First-principles data

1. nitrided SiO2/4H-SiC (polar faces), interstitial H (charge +1; 2.0 Å into the 4H-SiC from the interface at the Si face (0001) of 4H-SiC; nearest its centre are H at 0.0 Å, C at 1.1 Å and Si at 1.8 Å) in a stack: PBEsol on HSE06 geometries (remark: atoms' shifts narrowly missed their lab check; one small model of the interface) initial-state C 1s binding-energy shift caused by the defect (one atom 2.8 Å from the defect's centre, the lower in value of 2 sorts there) 0.44 eV, initial-state C 1s binding-energy shift caused by the defect (one atom 2.8 Å from the defect's centre, the higher in value of 2 sorts there) 0.67 eV, initial-state C 1s binding-energy shift caused by the defect (mean over 2 atoms 3.0 Å from the defect's centre) 0.40 eV, initial-state Si 2p binding-energy shift caused by the defect (mean over 3 atoms 3.2 Å from the defect's centre) 0.46 eV, initial-state C 1s binding-energy shift caused by the defect (mean over 2 atoms 3.2 Å from the defect's centre) 0.39 eV